Relaxed structures from a DFT study of interstitial O near the interface of amorphous HfO2 on amorphous InGaZnO4

They can include metastable forms and reference structures, such as a clean host or a free molecule. Learned potentials proposed many of the starting structures, and made any amorphous part.

A periodic cell (Ga40Hf80In40O321Zn40, charge -2), relaxed in HSE06:
521
Lattice="11 11 0 -11 11 0 0 0 26.3517" pbc="T T T"
O 7.823 12.032 0.016
O 6.043 8.362 0.106
O -4.919 8.481 0.088
O -3.076 12.082 0.074
O 2.763 12.256 0.11
In 1.691 9.227 0.18
In -9.319 9.38 0.231
O 4.35 5.714 0.429
O 4.372 16.807 0.416
O 5.18 11.006 0.482
O -5.867 11.173 0.509
O -7.584 8.352 0.644
Ga 0.837 4.313 0.722
O 3.433 8.285 0.655
Ga 0.869 15.39 0.707
In -1.558 2.151 0.853
O -0.629 5.577 0.927
Zn 4.886 12.964 0.916
In -1.392 13.124 0.917
O -0.609 16.657 0.887
Zn -5.806 13.076 1.045
O 0.202 7.943 1.123
O 0.156 19.038 1.132
O -3.269 9.8 1.504
O 7.603 9.793 1.504
O -3.838 5.461 1.647
Zn -4.017 7.54 1.569
Zn 6.958 7.465 1.558
O -3.815 16.403 1.633
In -1.227 9.545 1.835
In -6.171 9.614 1.792
O 0.842 10.282 1.835
In 4.828 9.549 1.86
O -10.277 10.341 1.868
In -9.123 12.07 1.926
In -1.356 20.605 1.855
O 0.771 2.871 2.031
O 1.84 5.37 1.964
Zn -3.727 11.611 2.034
Zn 7.14 11.614 1.976
In 1.92 12.103 2.014
O 0.818 13.946 2.046
O 1.842 16.442 1.974
In 3.622 6.605 2.162
Ga -2.011 16.523 2.198
In 3.606 17.682 2.159
Ga -2.041 5.513 2.261
O -2.227 7.443 2.327
O -7.375 13.178 2.259
O 6.539 13.442 2.28
O -2.255 18.447 2.315
O -4.409 13.428 2.413
Ga 0.647 6.749 2.478
O 3.692 13.23 2.466
Ga 0.619 17.816 2.453
O 9.185 11.913 2.638
O -1.764 14.696 2.635
O -1.805 3.681 2.657
O -5.655 7.794 2.743
O -1.752 11.927 2.703
Zn 6.027 15.213 2.659
O 5.338 7.724 2.78
O -7.798 10.47 2.837
Zn 2.908 3.812 2.916
O 3.247 10.444 2.915
Zn 2.89 14.875 2.937
Zn -4.834 15.245 2.854
O 1.991 7.807 3.122
O 1.96 18.869 3.113
O -5.132 10.851 3.389
O 5.868 10.856 3.434
O 4.498 4.909 3.483
O 4.502 15.999 3.45
Ga 1.663 9.605 3.561
Ga -9.374 9.654 3.569
O -0.548 16.968 3.637
O -0.537 5.934 3.66
Zn -6.753 11.944 3.722
Zn 8.005 13.47 3.734
In 0.066 3.85 3.806
Zn 4.271 11.93 3.816
Zn -2.86 13.471 3.817
In 0.081 14.901 3.815
O -0.705 9.301 3.909
O -0.773 20.331 3.916
O -9.798 11.614 4.112
O 1.208 11.605 4.114
O -3.323 5.962 4.523
In -1.898 7.609 4.512
O -3.364 16.97 4.531
In -1.921 18.609 4.502
O 1.963 4.046 4.608
In -0.819 11.372 4.596
In 10.163 11.413 4.579
O 1.964 15.102 4.643
In -5.209 7.12 4.667
In 5.767 7.149 4.735
Ga -4.171 10.355 4.848
Ga 6.848 10.361 4.871
O 3.669 6.84 4.997
O -3.752 8.615 4.979
O 7.244 8.618 5.011
O 3.685 17.883 4.968
O -4.187 14.231 5.091
O 6.788 14.194 5.116
O -0.757 2.627 5.223
O -0.784 13.654 5.204
O -2.823 11.618 5.264
O 8.176 11.635 5.269
O -8.957 9.447 5.436
O 2.026 9.412 5.442
O -7.263 12.699 5.421
O 3.717 12.677 5.507
In 3.614 4.838 5.561
In 3.628 15.887 5.562
Ga -3.745 4.781 5.869
Ga -3.748 15.802 5.898
In -9.001 11.623 6.095
In 1.995 11.594 6.109
Zn -5.562 13.146 6.072
Zn 5.415 13.15 6.127
Ga 2.988 8.027 6.166
Ga -8 8.054 6.151
O -5.36 5.609 6.287
O -5.033 11.072 6.333
O -5.373 16.592 6.323
O 5.976 11.07 6.357
O -1.105 7.503 6.467
O -0.058 10.74 6.506
O -1.102 18.501 6.45
O -0.058 21.751 6.496
Zn 0.362 19.802 6.738
O -6.277 8.49 6.781
O 4.727 8.477 6.763
Zn 0.366 8.789 6.759
Ga -0.369 14.05 6.949
Ga -0.364 3.048 6.961
Ga -3.27 11.963 7.089
Ga 7.735 11.974 7.093
O -2.696 4.893 7.4
O 1.797 7.434 7.416
O 0.061 15.762 7.447
O -2.678 15.899 7.405
O 1.797 18.438 7.38
O 0.047 4.764 7.459
Ga 4.86 10.148 7.496
Ga -6.14 10.162 7.493
O 0.994 1.917 7.623
O 3.269 4.508 7.581
Ga -1.268 6.091 7.588
O 0.98 12.911 7.622
O 3.292 15.529 7.578
Ga -1.246 17.096 7.577
Zn -5.444 6.967 7.708
Zn 5.544 6.961 7.727
O -7.881 10.732 7.716
O 3.111 10.689 7.72
O -4.538 13.222 7.729
O -1.813 2.171 7.782
O -1.816 13.166 7.768
O 6.465 13.218 7.759
Zn 1.722 5.611 8.103
O -2.559 10.599 8.105
O 8.438 10.601 8.107
Zn 1.736 16.621 8.084
In -0.619 11.389 8.442
In 10.382 11.381 8.434
O -3.821 7.29 8.695
O 7.169 7.288 8.702
O 0.583 20.54 8.841
In -3.205 3.456 8.935
O 0.569 9.537 8.851
In -3.206 14.456 8.923
O -5.267 10.419 9.062
O 5.723 10.4 9.073
Zn 2.028 2.262 9.173
Zn 2.031 13.261 9.161
Ga 4.194 4.537 9.255
O 4.495 6.434 9.264
O -0.783 6.666 9.337
In -3.461 9.197 9.277
In 7.542 9.194 9.28
Ga -8.642 10.003 9.261
Ga 2.349 9.986 9.271
Ga 4.197 15.545 9.264
O 4.511 17.447 9.259
O -0.767 17.674 9.323
Zn -5.5 12.4 9.459
Zn 5.507 12.392 9.47
O -7.071 13.692 9.565
O 3.929 13.692 9.554
O -7.381 8.915 10.017
O 3.608 8.898 10.026
O -4.902 15.482 9.992
O 6.098 15.488 10.003
O 2.382 5.397 10.122
Ga -0.126 8.321 10.068
O 2.4 16.405 10.11
Ga -0.113 19.328 10.062
O -8.847 11.471 10.294
O 2.145 11.467 10.287
O -3.823 12.964 10.297
O 7.175 12.969 10.317
O -0.915 11.913 10.405
O 10.091 11.904 10.397
In -4.683 6.602 10.546
Ga 3.14 7.13 10.548
Ga 3.153 18.143 10.541
O -2.013 3.963 10.629
In 6.312 6.595 10.551
O -1.744 9.02 10.609
O -1.985 14.962 10.59
O -1.737 20.011 10.601
Ga -1.398 5.688 10.794
Ga -1.386 16.69 10.773
O 1.352 13.761 10.942
O 1.345 2.758 10.953
O 1.365 7.891 11.071
O -4.534 8.775 11.089
O 6.468 8.764 11.093
Ga 4.905 9.841 11.098
Ga -6.095 9.851 11.104
O 1.381 18.902 11.061
O -5.969 11.68 11.312
O 5.023 11.669 11.309
In -2.676 11.674 11.377
In 8.338 11.689 11.387
Ga 1.685 4.411 11.643
O -2.843 6.441 11.62
Zn -10.358 11.624 11.56
Zn 0.643 11.609 11.557
In -7.625 12.85 11.58
In 3.377 12.851 11.57
Ga 1.704 15.414 11.625
O -2.837 17.425 11.606
Zn -4.236 14.348 11.699
Zn 6.789 14.374 11.71
O -0.021 5.212 11.912
O -6.462 6.738 11.87
O 4.529 6.729 11.87
O -0.003 16.217 11.885
O 3.487 14.923 12.148
O 3.461 3.916 12.173
In -1.131 14.24 12.447
In -1.138 3.255 12.498
In -2.426 8.451 12.548
In -2.424 19.451 12.538
O 0.28 9.947 12.563
O 0.285 20.957 12.562
O -6.763 9.43 12.79
O 4.234 9.419 12.785
Ga 4.446 5.225 12.89
O -3.058 13.175 12.892
O 7.942 13.181 12.913
Ga 4.457 16.231 12.89
Ga 1.049 19.334 12.948
Ga 1.037 8.319 12.956
O -2.941 10.507 13.011
O 8.068 10.508 13.011
O -4.837 15.523 13.131
O -0.224 1.569 13.192
O -0.22 12.569 13.183
O 6.18 15.54 13.156
O -8.366 12.026 13.324
O 2.634 12.028 13.316
O -0.617 18.492 13.332
O 1.995 6.697 13.446
O -0.627 7.489 13.366
O 2.008 17.714 13.432
Zn -5.475 8.279 13.502
Zn 5.528 8.28 13.503
O 1.138 3.92 13.602
O 1.166 14.924 13.573
Zn -3.255 5.808 13.743
Zn -3.256 16.789 13.685
O -3.774 7.645 13.844
O 7.226 7.63 13.822
O -1.625 4.622 14.006
Zn -0.696 10.729 13.965
Zn 10.297 10.728 13.965
O -1.605 15.609 13.958
Hf 0.215 5.735 14.147
Zn 3.265 10.329 14.139
Hf 0.225 16.737 14.102
Zn -7.73 10.336 14.153
Hf 1.432 2.126 14.478
Hf 1.427 13.134 14.458
Hf -3.568 11.97 14.625
Hf 7.423 11.974 14.637
O 4.253 5.525 14.715
O 1.838 8.858 14.733
O 4.253 16.526 14.713
O 1.85 19.87 14.731
O -5.336 13.257 15.079
O 5.65 13.264 15.074
Hf 2.983 7.149 15.262
O -6.282 8.214 15.329
O 4.71 8.219 15.325
Hf 2.983 18.158 15.259
O -2.019 10.897 15.377
O 8.973 10.893 15.382
Hf -5.341 15.236 15.402
Hf 5.659 15.241 15.405
O -10.324 11.321 15.513
O 0.674 11.323 15.512
O -3.655 16.175 15.616
O -3.668 5.201 15.696
O -4.891 10.83 15.727
O 6.089 10.835 15.717
O -2.551 13.358 15.704
O 8.43 13.358 15.734
O 1.64 5.681 15.822
O -8.116 13.621 15.848
O 2.868 13.636 15.836
O 1.638 16.684 15.791
O 0.092 2.784 15.933
O -0.8 6.011 15.932
O 0.095 13.804 15.918
O -0.809 17.024 15.874
O 3.344 10.749 16.038
O -7.637 10.747 16.059
Hf -1.81 4.267 16.216
Hf -1.819 15.278 16.16
Hf -6.447 12.259 16.543
Hf 4.501 12.275 16.522
Hf -0.996 1.156 16.581
Hf -0.987 12.165 16.573
Hf -9.674 9.748 16.727
Hf 1.309 9.731 16.717
Hf -5.144 9.032 16.786
Hf 5.844 9.043 16.781
O -3.461 8.069 16.946
O 7.522 8.058 16.922
O 2.408 7.859 17.126
O 2.4 18.868 17.128
O -0.196 19.28 17.096
O -0.185 8.25 17.161
O -5.594 15.276 17.334
O 5.356 15.258 17.33
Hf 0.58 17.425 17.404
Hf 1.779 3.341 17.491
Hf 0.612 6.401 17.468
Hf 1.749 14.356 17.473
O -0.129 15.362 17.628
O -0.107 4.319 17.652
O -0.522 10.596 17.812
O 10.502 10.61 17.811
O -5.892 7.405 17.911
O 5.1 7.401 17.898
O -2.698 15.642 17.918
O -2.689 4.602 17.97
O -5.114 12.462 18.047
O 5.809 12.457 18.038
Hf -1.953 19.764 18.128
Hf -4.252 6.086 18.161
Hf -1.942 8.741 18.179
Hf -4.258 17.12 18.177
O -1.648 1.967 18.311
O 2.272 10.258 18.329
O -1.686 12.99 18.276
O -7.493 13.275 18.258
O 3.429 13.284 18.255
O -8.717 10.274 18.357
O 2.119 5.128 18.544
O -5.861 9.921 18.524
O 5.106 9.901 18.521
O 7.958 10.407 18.535
O 2.086 16.174 18.521
O -3.002 10.398 18.611
O 0.982 12.966 18.607
O 1.071 1.975 18.671
Hf -7.43 8.523 19.031
Hf 3.538 8.488 19.018
O -2.889 7.151 19.205
Hf -5.742 14.197 19.163
Hf 5.174 14.199 19.153
O -2.887 18.218 19.206
Hf -1.15 3.753 19.324
O -0.412 6.071 19.324
Hf -1.19 14.79 19.266
O -0.416 17.23 19.269
Hf -1.283 11.457 19.639
O -5.167 5.256 19.69
O 1.659 7.72 19.658
Hf 6.282 11.246 19.749
Hf 9.667 11.385 19.656
Hf -8.389 11.847 19.691
Hf 2.485 11.822 19.702
O -5.155 16.287 19.698
O 1.682 18.834 19.698
Hf -4.632 11.243 19.788
O -1.019 8.831 20.013
O -1.015 20.044 19.951
O -4.117 13.503 20.185
O 6.793 13.474 20.163
Hf 1.378 16.837 20.335
Hf 1.396 5.732 20.384
O -6.393 12.273 20.368
O 4.496 12.256 20.361
O 0.539 11.072 20.524
O -2.386 15.797 20.482
O -2.361 4.73 20.551
O 4.252 7.567 20.639
O 2.964 9.884 20.608
O -7.939 9.95 20.619
O -10.455 11.186 20.625
O 0.453 3.985 20.714
O -6.719 7.598 20.658
O -1.255 13.238 20.708
O 0.364 15.152 20.679
O -1.282 2.162 20.769
O -6.792 14.8 20.794
O 4.121 14.838 20.77
Hf -1.731 6.654 20.909
O 8.077 11.16 20.901
Hf -1.745 17.682 20.904
Hf 0.813 9.075 21.048
O -2.808 11.18 20.958
Hf 0.793 20.151 21.058
O 5.959 9.918 21.429
O -8.674 12.975 21.404
O 2.171 13.025 21.359
O -4.937 9.93 21.453
Hf 4.673 5.71 21.603
Hf 4.652 16.708 21.588
Hf -3.53 3.536 21.733
O 0.153 18.077 21.722
O 0.17 6.944 21.75
Hf -3.417 14.564 21.751
Hf 0.417 2.176 21.855
O -3.025 7.832 21.876
O -3.078 18.819 21.858
O 2.559 5.868 21.978
Hf 0.324 13.44 21.968
O 2.53 16.962 21.956
O -4.501 5.229 22.265
Hf 4.168 9.197 22.27
Hf -6.752 9.261 22.259
Hf -6.818 13.333 22.335
Hf 4.053 13.312 22.297
O -4.475 16.192 22.277
Hf -2.936 9.779 22.422
Hf 7.862 9.773 22.382
O 2.093 8.592 22.595
O -0.799 9.56 22.603
O 2.093 19.715 22.6
O -0.958 20.575 22.558
O 3.948 11.198 22.828
O 6.075 13.435 22.846
O -2.044 16.615 22.816
O -2.056 5.614 22.87
O -6.87 11.254 22.856
O -4.743 13.417 22.908
O 5.098 7.322 23.046
O -5.868 7.44 23.091
O 4.182 4.257 23.217
O -2.128 13.882 23.164
O 4.133 15.325 23.183
O -2.41 2.878 23.263
Hf 1.533 17.989 23.43
O 0.597 0.777 23.457
O 0.339 3.317 23.514
Hf -3.741 6.734 23.542
Hf 1.487 6.881 23.477
O 0.359 12.071 23.455
O 0.478 14.636 23.535
Hf -3.758 17.71 23.55
O 8.41 11.094 23.991
O -3.642 8.76 24.115
O 7.186 8.756 24.086
O -2.374 11.097 24.058
O 3.16 13.13 24.157
Hf -1.346 4.34 24.329
O -7.742 13.109 24.296
Hf -1.264 15.468 24.335
O 4.101 9.212 24.449
Hf -0.296 10.384 24.42
Hf 10.315 10.427 24.375
O -7.007 9.32 24.495
Hf -3.496 12.894 24.496
O 0.085 5.848 24.636
O -4.809 11.3 24.616
O 5.967 11.351 24.588
Hf 7.151 12.998 24.59
O 0.088 17.115 24.596
O 2.954 6.31 24.692
O 2.98 17.43 24.659
O 0.558 8.325 24.825
O -5.125 5.869 24.867
O 1.776 10.585 24.927
Hf 3.878 11.205 24.871
Hf -6.821 11.279 24.898
O -5.095 16.847 24.887
O 0.58 19.697 24.895
Hf 1.18 2.021 25.009
Hf 1.272 13.047 25.099
Hf 3.984 15.444 25.143
Hf 3.951 4.345 25.185
O -2.49 17.365 25.218
O -2.542 6.324 25.26
Hf 4.596 7.402 25.293
Hf -6.399 7.488 25.305
O -2.793 14.601 25.462
O -2.793 3.562 25.636
O 5.481 14.096 25.736
Hf -3.579 10.025 25.764
Hf 7.147 10.037 25.753
O -5.524 14.14 25.831
O -0.242 0.78 25.918
O -0.293 3.292 25.948
Hf -0.847 7.182 25.86
O -1.571 9.247 25.905
O 9.233 9.262 25.874
O 2.217 14.88 25.91
Hf -0.874 18.334 25.859
O 2.209 3.664 26.001
O -0.273 14.359 25.953
O -8.631 11.41 26.119
O -0.169 11.823 26.062
Zn -4.126 4.859 26.192
Zn -4.197 15.723 26.205
